{"formula": "Sc3MnNi2", "sg": "P4/mmm", "xc": "r2SCAN+SOC", "local orbital moment on Mn for spin quantisation along the a axis [μB]": 0.007, "local orbital moment on Ni for spin quantisation along the a axis [μB]": 0.018, "mL(Mn) with spins along the c direction [μB]": 0.012}
{"formula": "orthorhombic WFeSi", "sg": "Pnma", "xc": "r2SCAN+SOC", "orbital magnetic moment of tungsten with spins along the b axis [μB]": -0.004, "local orbital moment on W for spin quantisation along the a axis [μB]": -0.013}
{"formula": "tetragonal Mn2CrAl", "sg": "P4/mmm", "xc": "r2SCAN+SOC", "mL(Mn) with spins along the c direction [μB]": 0.012, "mL(Cr) with spins along the c direction [μB]": -0.017, "local orbital moment on Mn for spin quantisation along the a axis [μB]": 0.012, "local orbital moment on Cr for spin quantisation along the a axis [μB]": -0.015}
{"formula": "tetragonal NaTl2MnCl6", "sg": "I4/m", "xc": "r2SCAN+SOC", "mL(Mn) with spins along the c direction [μB]": -0.007, "m_orb(Mn) for M ∥ [0.69 1 0] [μB]": 0.005}